Computed values

Compound  Case  Functional  Remark  Result
amorphous InGaO_x (In/Ga = 3/1)  O atom (bonded to 2 In and 1 Ga; to 3 In and 1 Ga without the defect; 3.02 Å from the defect) at an O vacancy holding one H (charge +1; as H on metal; the missing O was bonded to 4 In; nearest metals In at 1.9 Å, In at 2.3 Å, In at 2.6 Å, In at 2.8 Å and In at 3.3 Å)  DFT (r2SCAN)  such values missed their lab check; a learned potential made the glass  C_Q(¹⁷O) -4.15 MHz; EFG tensor asymmetry 0.38
amorphous mixed oxide of indium, gallium and zinc in the atomic proportions 10:1:1  O atom (bonded to 3 In at 2.09 to 2.24 Å), defect-free, quenched sample 5  LAK on r2SCAN geometries  such values missed their lab check; a learned potential made the glass  C_Q(¹⁷O) 2.93 MHz